crystal  symmetry  method  remark  ΔE$_{f}$ [eV per atom]
GaCa$_{6}$N$_{5}$  P6$_{3}$/mcm, no. 193  MACE-MPA-0 (machine-learned potential)  -  -0.85
ordered WNbS$_{0.5}$Se$_{3.5}$  P3m1, no. 156  PET-OMAD-S (machine-learned potential)  doubtful: it includes the strain energy of another functional's geometry  -0.75
LiInSeTe  P3m1  AM05  doubtful: it includes the strain energy of another functional's geometry  -0.62
SnHfS$_{4}$  Cm, no. 8  MACE-MPA-0 (machine-learned potential)  -  -0.77
TaW$_{3}$GeSi$_{7}$  Cm, no. 8  PET-OMat-S (machine-learned potential)  -  -0.30
PtPdTe$_{2}$  R3m, no. 160  PET-OMAD-S (machine-learned potential)  doubtful: it includes the strain energy of another functional's geometry  -0.26
Mo2SSe2Te  P3m1  r2SCAN  doubtful: it includes the strain energy of another functional's geometry  -0.65
ordered Ba$_{0.5}$Ca$_{0.5}$TiO$_{3}$  Amm2, no. 38  PBEsol  -  -3.22
Ga$_{6}$P$_{4}$SbAs  Cm, no. 8  PBEsol  -  -0.32
copper scandium oxide  R3m, no. 160  r2SCAN  doubtful: it includes the strain energy of another functional's geometry  -2.25
NASICON-type Sn$_{2}$RbP$_{3}$O$_{12}$  -  MACE-MPA-0 (machine-learned potential)  -  -2.26
IrLi  P$\bar{6}$m2, no. 187  PBE  -  -0.24
ScGe2SbSe5  P3m1  PBEsol  doubtful: it includes the strain energy of another functional's geometry  -0.64
AlRuCo  F$\bar{4}$3m, no. 216  LAK  doubtful: it includes the strain energy of another functional's geometry  0.08
TiNbCN  P4/mmm  r2SCAN  -  -1.28
MoZrN$_{2}$  P$\bar{6}$m2, no. 187  RPBE  -  -0.65